tetragonal Na6HgTe3 [I4/mmm, #139] by HSE06 hybrid DFT → theoretical least direct gap 1.72 eV
monoclinic Bi2WO6 [C2/m, #12] by HSE06 hybrid DFT → theoretical least direct gap 3.33 eV, theoretical band gap with spin-orbit coupling 3.07 eV